First-principles data

At the r2SCAN level, a neutral vacancy on the carbon sublattice in tetragonal InTi2ScC (No. 123) (30-atom host supercell) shows a density of states within about 0.4 eV of the Fermi level of 0.799 states/eV per atom. According to HSE12s+SOC, Ta7Nb7V7C12P2 (P1) (middle pair) has a density of states within about 0.4 eV of the Fermi level of 0.389 states/eV per atom. At the HSE06 level, NbAu5 (P2/m) shows a density of states within about 0.4 eV of the Fermi level of 0.559 states/eV per atom. According to r2SCAN+rVV10, Pb substituting for Si (site 5 of 6) in Si3GeSn2 (P3m1) (1 in 18) has a density of states within about 0.4 eV of the Fermi level of 0.170 states/eV per atom. At the rev-vdW-DF2 level, Pb substituting for Si (9-fold site) in ScRh3Si7 (R-3c) (1 in 28) shows a density of states within about 0.4 eV of the Fermi level of 0.221 states/eV per atom. At the r2SCAN+rVV10+SOC level, a neutral Sb-on-Ca antisite in Ca2Pd4InSb3 (P-4m2) (30-atom cell) shows a density of states within about 0.4 eV of the Fermi level of 0.439 states/eV per atom. According to HSE06, a neutral C vacancy (next to 3 Nb and 3 Y) in Y2Nb2C3 (P-1) (35-atom cell) has a density of states within about 0.4 eV of the Fermi level of 0.362 states/eV per atom. At the HISS level, a neutral Si vacancy (4-fold site) in SrRuSi3 (I4mm) (25-atom cell) shows a density of states within about 0.4 eV of the Fermi level of 0.396 states/eV per atom. At the v2-sregTM level, a neutral vacancy on the copper sublattice in trigonal Cu2AuY3Mg3 (No. 157) (27-atom host supercell) shows a density of states within about 0.4 eV of the Fermi level of 0.833 states/eV per atom. According to PBEsol, Ga substituting for Ge in LaGe (Pnma) (6.25% Ga) has a density of states within about 0.4 eV of the Fermi level of 0.807 states/eV per atom. At the HSE06 level, rhombohedral VTi4C2N3 (No. 160) shows a density of states within about 0.4 eV of the Fermi level of 0.293 states/eV per atom. At the PBEsol level, neutral scandium on the ruthenium site in cubic RhRuNbSc (No. 216) (32-atom host supercell) shows a density of states within about 0.4 eV of the Fermi level of 0.842 states/eV per atom. At the PBEsol level, a neutral vacancy on the gold sublattice (10-fold site) in orthorhombic Au3Mn2 (No. 69) (30-atom host supercell) shows a density of states within about 0.4 eV of the Fermi level of 0.525 states/eV per atom, a net spin moment of the cell of 0.000 μB and a largest spin moment on one atom of 3.908 μB. At the OFR2 level, monoclinic Hf5Se8 (No. 12) shows a density of states within about 0.4 eV of the Fermi level of 0.403 states/eV per atom. At the r2SCAN level, a neutral Rh vacancy in Y3Rh2AuZn3 (P31m) (27-atom cell) shows a density of states within about 0.4 eV of the Fermi level of 0.590 states/eV per atom. At the r2SCAN level, Zn substituting for Ni (site 1 of 6) in Ni6Cu7Al (Amm2) (8.33% Zn) shows a density of states within about 0.4 eV of the Fermi level of 0.724 states/eV per atom, a spin polarisation near the Fermi level of -40.38 %, a net spin moment of the cell of 3.786 μB and a largest spin moment on one atom of 0.529 μB.